DFT results

[ωB97X-D3(BJ)] gaseous AlCpCl, name: chloro(cyclopentadienyl)aluminium: zero-point energy = 2.339 eV
[B3LYP-D4/C-PCM] initial intermediate in the aqueous H3PO4-mediated hydrolysis of the Si-N linkage in Si(NHSiH3)(NH2)2-NH2 (a molecular model of silicon nitride), 3 further explicit waters, etchant at 1 mol/L, associative path; at this point: adduct: Si(central)–N(leaving) bond length = 1.757 Å, new-bond length d(Si–O) = 1.898 Å, angle θ between the newly formed bond and the bond to the leaving group (LG) = 89 deg
[TASK on r2SCAN geometries] GaN (P63mc) with Se on 1.39% of the N sites (6.1×10²⁰ cm⁻³), periodic array of neutral dopants, at the undoped r2SCAN lattice, no spin-orbit coupling (remark: not checked against measurements): Fermi level relative to the conduction band minimum in the rigid-band model of the undoped host with the same number of electrons = 0.943 eV, Fermi-level density of states N(EF) for the same number of electrons in rigid host bands = 1.3e+21 per eV per cm³
[transition-state theory on optB88-vdW//r2SCAN+rVV10] bare Cu(111), reaction [C5H9O2]* + Hf(NMe2)4 → NMe2* + [C5H9O2]Hf(NMe2)3* (Hf(NMe2)4 = tetrakis(dimethylamido)hafnium) at a full inhibitor layer of pivalic acid (bound by tBuCOOH → C5H9O2* + ½ H2; 3.4 per nm²), less one molecule per cell,, 1.48 nm² cell, gas at 10 Pa (remark: not checked against measurements; a product has no bond to the surface, and might desorb; an unconfirmed saddle; the product can fall back, so it assumes a further step that takes 1 s; with estimated vibrations): log10 of the net rate per site in s⁻¹ at 150 °C, ignoring competing reactions = -6.2, log10 of the net rate per site in s⁻¹ at 250 °C, ignoring competing reactions = -6.1, log10 of the net rate per site in s⁻¹ at 350 °C, ignoring competing reactions = -6.3
[r²SCAN] FeAl (iron monoaluminide) [Pm-3m], (100) surface plane, 17.0 Å slab, cut between atomic planes 1.42 Å apart, with Fe outermost on one side and Al on the other, reconstructed in a cell of 2.84 × 5.68 Å (remark: a lower, probably false magnetic state was set aside): work function φ (on the side cut with Fe outermost) = 4.16 eV, work function φ (on the side cut with Al outermost) = 3.15 eV
[r2SCAN+rVV10] Si(100)-(2×1), with one H on each dimer atom, gain peak (mostly the antisymmetric C-H stretch of CH3 bonded to Si) in the infrared difference spectrum (after less before, reacting groups only, field normal to the surface, 20 cm-1 line width) of the step Si-H* + SiMe3Cl → Si-SiMe3* + HCl, 1.2 nm² cell (remark: the product may have lower forms): wave number (harmonic) = 3090 cm-1
[HSE06 ΔSCF] HfO2 on (001) silicon, mean line of the regular O atoms inside the amorphous HfO2 in a stack (remark: one small model of the interface): O 1s binding energy relative to the Si valence band maximum, calibrated to one experimental peak = 529.99 eV
[r2SCAN+rVV10] amorphous SiO2 with 4.1 OH per nm², reaction O-H* + HfCpCl3 → O-HfCl3* + CpH (HfCpCl3 = trichloro(cyclopentadienyl)hafnium) at a full inhibitor layer of acetic acid (bound by AcOH + OH* → C2H3O2* + H2O; 3.4 per nm²), 1.45 nm² cell (remark: one patch of a glass that a learned potential made; the slab has a lower form): reacting H-C distance at the transition state = 1.54 Å, reacting Hf-O distance at the transition state = 2.39 Å, reacting O-H distance at the transition state = 1.19 Å, smallest of 5 reacting Hf–C interatomic distances at the saddle point = 2.45 Å, TS Hf–C distance (reacting, longest of 5) = 3.92 Å
[transition-state theory with Eckart tunneling on ωB97M-V//ωB97X-D3(BJ)] formation of MoCl3 and CO2 from MoOCl3 and CO by gas-phase O-atom transfer (remark: this method missed its lab check on rates; needs a change of spin, so may be far slower): log10 of the doublet-path HPL rate coefficient (cm³/molecule/s) at 100 °C = -35.3, log10 of the doublet-path HPL rate coefficient (cm³/molecule/s) at 200 °C = -30.9, log10 of the doublet-path HPL rate coefficient (cm³/molecule/s) at 300 °C = -28.0, log10 of the doublet-path HPL rate coefficient (cm³/molecule/s) at 400 °C = -25.9
[r²SCAN] In-Ga-Zn oxide (amorphous, 1:1:4 metal atomic ratio), Ga atom (neighbours O at 1.83, 1.84 and 1.84 Å; H at 1.65 Å; nearest metal Zn at 2.88 Å; 1.65 Å from the defect) at an O vacancy holding one H (charge -1; as H on metal; the missing O was bonded to 1 Ga and 2 Zn; nearest metals Ga at 1.9 Å, Zn at 2.0 Å, Zn at 2.5 Å, Zn at 3.5 Å and Zn at 3.6 Å) (remark: such values missed their lab check; a learned potential made the glass; metals trap two of the electrons, and in HSE06 such forms are almost never as stable as charge +1; includes a lasting rearrangement of the glass): ⁷¹Ga quadrupolar coupling constant C_Q = 12.7 MHz, quadrupole asymmetry parameter η = 0.80
[r2SCAN ΔSCF on r2SCAN+rVV10 geometries] clean Co(0001) surface, C atom (in C3H7ClSi; bonded to 2 H and 2 C) of reacted Si(nPr)Cl3 (split into C3H7ClSi (on Co) and 2 × Cl (on Co)), at a coverage of 1.19/nm² (remark: not checked against measurements; other products may be lower): initial-state part of the C 1s shift (relative to C bonded to 2 H and 2 C in gaseous Si(nPr)Cl3, after adding the adsorbate-free surface's work function) = 0.27 eV
[r2SCAN-D4/SMD//B3LYP-D4] In(OH)2(H2O)-AsH2 + HO2⁻ reaction in aqueous solution (In–As bond oxidation, InAs cluster model), 3 additional explicit water molecules, 1 M etchant, stepwise oxidation (remark: this method missed its lab check; includes the metal's uptake of water; the metal may hold too few waters): free energy of the pre-reaction complex with respect to the isolated reactants at 25 °C = -43.9 kJ mol⁻¹, Gibbs energy of the first transition state relative to the separated reactants (As-O forms and O-O breaks, 25 °C) = 21.6 kJ/mol, Gibbs energy of the intermediate relative to the separated reactants (with the bond whole and no new group other than water on the metal after the oxidant has split, 25 °C) = -280.7 kJ/mol, Gibbs energy of the In–As cleavage transition state (TS2) at 25 °C measured from the reactants at infinite separation = -269.9 kJ mol⁻¹, Gibbs free energy of the product complex relative to the separated reactants at 25 °C = -300.4 kJ mol⁻¹
[PBE0-D3(BJ)//ωB97X-D3(BJ)] reaction GeF(NH2)3(g) + e⁻ → GeF(NH2)2(g) + NH2⁻(g) (remark: not checked against measurements): thermochemical onset at 0 K = 3.12 eV
[PBEsol + Landauer transport] Si at the (114)[1-10] Σ9 STGB of bcc Mo, occupying Mo lattice sites, 4.75 solutes per nm² (remark: the same calculation in r2SCAN missed its lab check on pure metals' clean boundaries): excess specific resistance relative to the clean boundary = 0.412 fΩ m², specific resistance (resistance × area) = 1.25 fΩ m², electron reflection coefficient R (mean) = 61.4 %, area-normalised Landauer conductance, G/A = 0.4899 ×10¹⁵ S/m²
[PBEsol + Boltzmann transport with a constant mean free path] PdP3 [Im-3], r2SCAN structure (remark: the same calculation in r2SCAN missed its lab check): ordinary RH (295 K, B → 0) = 3.78 ×10⁻¹⁰ m³/C
[transition-state theory on r2SCAN+rVV10] NH2/OH/NH-terminated amorphous Si2N2O (1.7, 3.4 and 3.4 groups/nm², respectively), reaction O-H* + RuO4 → O-RuO3(OH)*, 1.18 nm² supercell, gas pressure 10 Pa (remark: this method missed its lab check on sticking probabilities; an electron probably moves on adsorption; its edge-sharing tetrahedra may be unusually reactive; one patch of a glass that a learned potential made; the slab has a lower form): Ea(from adsorbed state, 250 °C) in the Arrhenius rate law = 0.97 eV, log10 of the first-order pre-exponential factor for reaction of the adsorbed species in s⁻¹ at 250 °C = 11.8, log10 of the rate constant from the adsorbed state in s⁻¹ at 250 °C = 2.5, log10(r_fwd / s⁻¹) per site at 250 °C, reverse reaction neglected = -4.1
[scalar-relativistic r2SCAN] isolated neutral Mo–Xe atom pair, state: lowest found, ratio: interaction energy / unscreened nuclear repulsion energy (remark: not checked against measurements): screening function φ(1.4 Å) = 0.00259, screening function φ(1.5 Å) = 0.00189, screening function φ(1.6 Å) = 0.00138, screening function φ(1.8 Å) = 0.000742, screening function φ(2 Å) = 0.000407, screening function φ(2.2 Å) = 0.000234
[RPBE//rev-vdW-DF2] BH3 adsorbed on the Ir (211) facet (remark: the same calculation in rev-vdW-DF2 missed its lab check; some starts fell apart, so it may be short-lived): surface binding energy of the adsorbate, Eb (negative if bound) = -1.85 eV
[rev-vdW-DF2] CH3C(O)NC adsorbed on the Ni (111) facet: Bader charge on the adsorbate (net) = -0.63 e, adsorbate-induced work function change, one adsorbate per 0.85 nm² = -0.64 eV, highest adsorbate normal-mode frequency (harmonic approximation) = 3069 cm-1
[LDA on r2SCAN+rVV10 geometries] free-standing HfO2 slab (parent phase: polar orthorhombic Pca21, orientation: (001), cation layers: 4), c as the polar axis, uptake of 2 H2O per surface in a 26 Å² cell (remark: not checked against measurements; includes the effect of the field from its faces' net charge; it may have no barrier to the lower form; only metastable): surface excess energy per unit area relative to the parent crystal and gaseous H2O at 0 K, averaged over both sides = -0.353 J m⁻², relative energy (references: bulk monoclinic P21/c and free H2O, 0 K) = -95.6 meV per cation
[ωB97M-V//ωB97X-D3(BJ)] gas-phase Si2H6 activation by Pt(PF3)3 through oxidative addition to yield Pt(SiH3)2(PF3)3: Eckart tunneling coefficient of the highest-lying transition state at 100 °C = 1, Eckart tunneling coefficient of the highest-lying transition state at 200 °C = 1, Eckart tunneling coefficient of the highest-lying transition state at 300 °C = 1, Eckart tunneling coefficient of the highest-lying transition state at 400 °C = 1
[r2SCAN+rVV10] Pca2_1 ZrO2:Ge with 6.25% Ge on the cation sublattice and 1.56% uncompensated O vacancies on the O sublattice, zero stress, one Zr30Ge2O63 special quasirandom structure (SQS): average Born effective charge of Ge = 3.63 e, average Born effective charge of Zr = 5.37 e, average Born effective charge of O = -2.67 e
[LAK on r2SCAN geometries] low-density a-InGaZnO4 (ρ = 5.53 g/cm³), In atom (neighbours O at 2.09, 2.13, 2.18, 2.21, 2.26 and 2.34 Å; nearest metal Zn at 2.93 Å; 5.14 Å from the defect) at an O vacancy (charge +1; the missing O was bonded to 2 In and 1 Ga; nearest metals Ga at 1.3 Å, In at 1.9 Å, In at 2.7 Å, Ga at 3.3 Å and Zn at 3.6 Å) (remark: not checked against measurements; a learned potential made the glass; the isotropic part lacks core polarization; this form is never the stable one in HSE06): A_iso(¹¹⁵In) = 50.6 MHz, ¹¹⁵In A-tensor principal value (smallest by absolute value) = 48.8 MHz, principal ¹¹⁵In hyperfine coupling constant of intermediate magnitude = 49.2 MHz, largest-magnitude eigenvalue of the In-115 hyperfine matrix = 53.9 MHz
[r2SCAN+rVV10] short-circuited IrO2(100)/Pca2_1-ZrO2(001)/IrO2(100) heterostructure with each electrode terminated by its O plane, 8 cation planes thick, rutile IrO2 strained to fit the film, single domain, polarization counted from cubic fluorite, polarity named as it started, planes counted from the interface that the polarization points away from (remark: not checked against measurements; the film didn't stay uniform, so its phase and any polarization are only the starting ones; an electrode reconstructed; an interface reacted): Fermi-level density of states of cation layer 1 = 0.033 per eV per cation, Fermi-level density of states of cation layer 2 = 0.0023 per eV per cation, Fermi-level density of states of cation layer 3 = 0.00019 per eV per cation, Fermi-level density of states of cation layer 4 = 1.6e-05 per eV per cation, Fermi-level density of states of cation layer 5 = 1.4e-05 per eV per cation, Fermi-level density of states of cation layer 6 = 0.00014 per eV per cation